La3YAl4O12 in Im-3m by SevenNet-0 (machine-learned potential) (remark: doubtful: the cell and its end members may not have kept one structure) -> E_mix (ref. LaAlO₃ and YAlO₃, both Pm-3m) 1.903 meV atom⁻¹
La2YAl3O9 in P-3m1 by AM05 (remark: doubtful: it includes the strain energy of another functional's geometry) -> E_mix (ref. LaAlO₃ and YAlO₃, both Pm-3m) 4.083 meV atom⁻¹
LaY3Al4O12 in Im-3m by PBE0+D3(BJ) (remark: doubtful: it includes the strain energy of another functional's geometry) -> E_mix (ref. LaAlO₃ and YAlO₃, both Pm-3m) 3.827 meV atom⁻¹